Calculated properties

Sc2As (001) [P4/nmm, tetragonal], slab thickness = 7.4 Å
functional: MACE-MPA-0 (machine-learned potential)
surface energy: 1.07 J/m²

Ti2TaRu3 (100) [Cmmm, orthorhombic], slab thickness = 8.7 Å
functional: r²SCAN
surface energy: 2.52 J/m²

CoNi2Cu (11-20) [R-3m, rhombohedral], slab thickness = 4.9 Å
functional: EAM (force field)
surface energy: 2.01 J/m²

AsTe2 (10-11) [P-3m1, trigonal], slab thickness = 15.0 Å
functional: HSE
remark: doubtful: it includes the strain energy of another functional's geometry
surface energy: 0.22 J/m²

Ga2Al3P4As (010) [Imm2, orthorhombic], slab thickness = 3.9 Å
functional: PET-OMat-S+D3(BJ) (machine-learned potential)
surface energy: 0.87 J/m²

Co3Cu2 (10-11) [R-3m, rhombohedral], slab thickness = 4.3 Å
functional: GGA-PBEsol
surface energy: 2.48 J/m²

Hf2TiC2 [C2/m], (100) surface, 9.5 Å film
functional: HSE
remark: doubtful: it includes the strain energy of another functional's geometry
surface energy: 2.86 J/m²

TiCoNiZn [I-4m2], (100) surface, 7.7 Å film
functional: r²SCAN+rVV10
surface energy: 2.65 J/m²